First-principles data

Compound	Symmetry	experiment	Functional	Remark	Result
GdNiZnGa3	Pmma, orthorhombic	-	r2SCAN+rVV10	-	shear modulus μ 61 GPa; modulus of elasticity 153 GPa
Nd2O2S	P-3m1	-	DFT-HSE06	4f levels left out	calculated minimum direct band gap 4.49 eV
CsRhSn4	I4/mcm, tetragonal	-	DFT-r2SCAN	-	mean atomic volume 32.2 Å³/atom
UMnSbN	P4/nmm	-	r2SCAN+rVV10	-	max. atomic moment 3.81 Bohr magnetons; magnetisation μ_0M 0.00 T; abs((N_↑ − N_↓)/(N_↑ + N_↓)) at E_F 0.0 %; energy of the lowest non-ferromagnetic order relative to the ferromagnetic state -65 meV per magnetic atom
LiCuFe2Se4	Fmm2	-	DFT-r2SCAN	-	mean atomic volume 22.8 Å³/atom
SrCaSi2N4	Pc, monoclinic	-	DFT-r2SCAN	-	mean atomic volume 12.6 Å³/atom
NaNiGaF6	P312, trigonal	-	r2SCAN+U	-	E_f -2.77 eV per atom
PON	I-4m2, tetragonal	-	DFT-r2SCAN	-	mean atomic volume 13.5 Å³/atom
NaNb3O8	Pccm, orthorhombic	-	DFT-r2SCAN	-	calculated minimum direct band gap 2.50 eV
Ta4FeP	P4/nbm, tetragonal	Ta4FeP (Nb4CoSi type, P4/mcc): density 14.45 g/cm³ (X-ray density, X-ray diffraction)	DFT-r2SCAN	-	calculated density 14.41 g/cm^3; E_coh per atom 7.17 eV per atom; density of states at the Fermi level 0.462 per eV per atom
Eu2Nb5O9	P4/mmm	-	DFT-r2SCAN	-	calculated E_g 0.00 eV
Ta2Ni2Os	I4/mmm, tetragonal	-	DFT-PBE	-	magnetic moment 0.00 μ_B/atom
Ta2CrCAs	Cmcm, orthorhombic	-	DFT-r2SCAN	-	calculated density 11.96 g/cm^3; E_hull (compound itself excluded from the hull) 110 meV per atom; E_coh per atom 6.45 eV per atom; density of states at the Fermi level 0.46 per eV per atom
UAl4	Imma, orthorhombic	formation enthalpy -31 kcal/mol (298 K)	DFT-r2SCAN	-	E_f -0.23 eV per atom
SbO2F	I4/m, tetragonal	-	r2SCAN+rVV10	-	magnetic moment 0.00 μ_B/atom
K3Cu3Sb2	R-3m, rhombohedral	-	DFT-r2SCAN	-	mean atomic volume 28.1 Å³/atom